Simulation summary

acetylacetone (enol) adsorbed on dried amorphous SiO2, with strained, exposed Si and 1.4 free OH per nm², coverage 0.69 per nm², intact; RPA@PBEsol//r2SCAN+rVV10 (remark: this method missed its lab check; one small patch, and a learned potential made the glass; the surface is metastable, as it has a lower form; at best metastable, as a reacted form is lower in r2SCAN+rVV10); adsorption energy, negative when adsorption is favourable -1.49 eV
pyridine adsorbed on GaN(0001), with OH on three in four of the top Ga atoms and H2O on the rest, coverage 0.95 per nm², intact; r2SCAN+rVV10 (remark: not checked against measurements; the slab has an unscreened polarization field; the surface is metastable, as it has a lower form); adsorption energy, negative when adsorption is favourable -0.76 eV
Hf(NMe2)4 adsorbed on bare TiN(100), coverage 0.86 × 10¹⁴ cm⁻², molecular state; rev-vdW-DF2 (remark: the same calculation in r2SCAN+rVV10 missed its lab check); adsorption energy, negative when adsorption is favourable -2.52 eV
atomic F adsorbed on bare InP(110), coverage 0.68 per nm²; RPBE-D3//r2SCAN+rVV10 (remark: the same calculation in r2SCAN+rVV10 missed its lab check); adsorption energy, negative when adsorption is favourable -3.22 eV; adsorption energy with respect to 1/2 F₂(g) -2.24 eV
SiF₃CH₃ on the Si-terminated (110) surface of Mo₃Si; rev-vdW-DF2 (remark: this method missed its lab check); surface binding energy of the adsorbate, E_b (negative if bound) -0.32 eV; ΔE_form (ref. CH₄(g), SiH₄(g), HF(g), H₂(g)) -4.18 eV
HCOOH adsorbed on OH-terminated 4H-SiC(0001), with one OH on each top Si atom, coverage 1.02 × 10¹⁴ cm⁻², molecular state; HSE06-D3//r2SCAN+rVV10 (remark: not checked against measurements; an idealized termination); adsorption energy, negative when adsorption is favourable -0.59 eV
AlMe2Cl adsorbed on bare tetragonal SrTiO3(001), TiO2-ended, coverage 0.83 per nm², intact; RPBE-D3//r2SCAN+rVV10 (remark: not checked against measurements; partly dissociated, with a bond stretched by over 18%; the real surface's reconstruction is left out; counts from the monomer, though the vapour can be largely dimers; at best metastable, as a reacted form is lower in r2SCAN+rVV10); adsorption energy, negative when adsorption is favourable -2.31 eV
InMe3 adsorbed on aminated monoclinic HfO2(001), with 3.8 bridging NH2 and 3.8 bridging OH per nm², coverage 0.95 × 10¹⁴ cm⁻², molecular state; HSE06-D3//r2SCAN+rVV10 (remark: not checked against measurements; the surface is metastable, as it has a lower form); adsorption energy, negative when adsorption is favourable -1.27 eV
HCl adsorbed on Al-terminated RuAl(100) precovered with 20.5 O per nm², 1.07 nm² surface supercell; RPBE//rev-vdW-DF2 (remark: the same calculation in rev-vdW-DF2 missed its lab check on clean surfaces; the surface itself rearranges; the layer has a lower arrangement that the search missed; may include a further rebuilding of the surface); surface binding energy of the adsorbate, E_b (negative if bound) 0.01 eV; shift in adsorption energy vs. the clean surface (positive if weaker) 0.06 eV
H2O adsorbed on bare Si(100), with buckled dimers (p(2×2)), coverage 0.85 per nm², intact; RPBE-D3//r2SCAN+rVV10 (remark: the same calculation in r2SCAN+rVV10 missed its lab check); adsorption energy, negative when adsorption is favourable -0.63 eV
CoCp(CO)2 adsorbed on bare C54-TiSi2(001), coverage 0.64 × 10¹⁴ cm⁻², molecular state; rev-vdW-DF2 (remark: not checked against measurements; the thin slab distorts; the surface is metastable, as it has a lower form; at best metastable, as a reacted form is lower in r2SCAN+rVV10; a bond of the surface opens); adsorption energy, negative when adsorption is favourable -3.05 eV
HF* on C-precovered Mo(110), 11.6 C nm⁻², 1.12 nm² surface supercell; optB88-vdW//rev-vdW-DF2 (remark: the same calculation in rev-vdW-DF2 missed its lab check on clean surfaces; the surface itself rearranges; the layer rearranges into a lower form than its reference; an adsorbed state may be short-lived; the search may have missed a lower arrangement of the layer; may include a further rebuilding of the surface); surface binding energy of the adsorbate, E_b (negative if bound) -0.55 eV; shift in adsorption energy vs. the clean surface (positive if weaker) -0.23 eV